According to DFT-PBE, the (110) surface of SnGeO4 (I41md) (6.9 Å film) has an EA of 6.33 eV. At the DFT-PBEsol level, the (11-20) surface of In2AsP (P3m1) (4.2 Å film) shows an EA of 3.63 eV. At the DFT-PBE level, the (110) surface of CrNbO4 (I41md) (7.0 Å film) shows an EA of 5.29 eV. At the HSEsol level, a (111)-oriented surface of diamond cubic silicon (slab thickness 9.5 Å, H-passivated) shows an EA of 3.51 eV.